Simulation summary

We ran LDA on Sc4ZrFe5 (space group P4/mmm) and found that its cell volume per atom is 14.2 Å³ per atom.